DFT results

Formula	Symmetry	System	measured	Method	Remark	Result
NpPd₂Si₂(100)	I4/mmm	4.0-Å-thick slab	-	HSE	not the ground state	WF 4.24 eV
AlPSZn	-	(11-20)-oriented film, roughly 13 angstroms thick, using the ordered phase's crystallographic axes	-	optB86b-vdW	-	ionization energy 5.96 eV
Ni₂Si₂Sm	I4/mmm	neutral Si-on-Ni antisite defect, periodic cell with 25 atoms	-	HSE	-	electronic DOS in a window of about ±0.4 eV centered on the Fermi energy 0.388 states/eV per atom; spin polarization near E_F 15.05 %; total spin moment per cell 29.92 μB; highest spin moment of any atom 5.606 μB
AlHf₃N	Cmcm	As-for-Al substitution, substitution level 1/6	-	HSE	doubtful: it includes the strain energy of another functional's geometry	substitutional energy -1.22 eV
Al₃CuFe₂	-	(110)-oriented film, roughly 8 Å in thickness, outermost Cu sites occupied by Mn	-	HSE	-	net magnetization 1.11 μ_B/atom
Cu₂NiZn₃	P-3m1	neutral Cu-on-Zn antisite defect (next to 7 Cu and 1 Ni), vs. pure elements, 36 atoms/cell	-	HSE	doubtful: it includes the strain energy of another functional's geometry	energy of formation 0.33 eV
NiCuAl3	R3m	(11-20) surface, 8.3 Å film	-	r²SCAN	-	surface formation energy 1.44 J/m2
O₂U	Fm-3m	Cl-for-O substitution, substitution level 1/16	-	v2-sregTM	-	total spin moment per cell 17 μB; highest spin moment of any atom 2.096 μB
Fe14CoPt	Pm-3m	neutral Fe vacancy (site 1 of 3), 32-atom cell	-	r²SCAN	-	average outward breathing displacement of the defect's nearest neighbours -0.092 Å; maximum displacement of a host atom from its unrelaxed position 0.092 Å
Al₃CoMn₂	P4/mmm	neutral Mn-on-Al antisite defect (12-fold site), vs. pure elements, 24 atoms/cell	-	SevenNet-l3i5 (machine-learned potential)	-	energy of formation 1.16 eV
HfMnIr2Co2Al2	P-4m2	Hg substituting for Al (8-fold site), 1 in 8	-	GGA-PBEsol	-	cell parameter a 4.236 Å; lattice parameter c 6.092 Å; average distance from the dopant site to its 8 nearest neighbors 2.648 Å; relative change in mean atomic volume 1.566 %
Ca₂RuZn₃	R-3m	Na-for-Ca substitution, substitution level 1/8	-	GGA-PBEsol	-	substitutional energy 0.77 eV
BaSi₂	P4₃32	-	BaSi2 (Pnma): band gap = 1.3 eV	HSE	-	calculated maximum gap around the Fermi energy 0.388 eV; calculated energy gap between occupied and unoccupied states 0.388 eV
Ba2MgAsSb	Cmc21	(100) surface, 4.7 Å film	-	r²SCAN	-	surface formation energy 0.54 J/m2
MoPtRuTa	Pmmm	-	-	GGA-PBEsol	-	cell volume per atom 15.1 Å³/atom
ordered Cd₀.₈Zn₀.₂S₀.₂Te₀.₂Se₀.₆	C2	-	-	r²SCAN	-	CBM effective mass 0.10 m₀
GaRh₇	Fm-3m	Al-for-Ga substitution, substitution level 1/4	-	GGA-PBEsol	-	electronic DOS in a window of about ±0.4 eV centered on the Fermi energy 1.023 states/eV per atom
PdTe₄V	Cm	2D sheet, 1-layer-thick film	-	MS0	-	calculated band gap 0.00 eV
Pd2CuAl	I4/mmm	-	-	PET-MAD-S 1.6 (machine-learned potential)	-	arithmetic mean of the Voigt and Reuss shear moduli 41.63 GPa; VRH-averaged elastic modulus E 114.0 GPa; elastic stiffness coefficient c11 212.6 GPa; elastic stiffness coefficient c12 87.24 GPa; elastic stiffness coefficient c13 140.8 GPa; elastic stiffness coefficient c33 150.0 GPa
Au₄Ba₃Cu₂(010)	C2/m	9.2-Å-thick slab	-	GGA-PBEsol	-	WF 3.00 eV
CuV₅(010)	Cmmm	6.0-Å-thick slab	-	r²SCAN	-	WF 4.84 eV
CaNiRhSi₂	I-4m2	-	-	r²SCAN	-	cell volume per atom 15.8 Å³/atom
Br₅ClRb₂Zr	I4mm	-	-	r²SCAN	-	cell parameter a 7.600 Å; lattice parameter c 10.58 Å
Al₂CuSe₄	P-42m	Sb-for-Se substitution, substitution level 1/16	-	r²SCAN-L	doubtful: it includes the strain energy of another functional's geometry	substitutional energy 1.40 eV